Calculated properties

Task: estimate the hybrid DFT (HSE06) result for InNbO₃ (R3m, #160).
Answer: calculated VBM–CBM gap 1.31 eV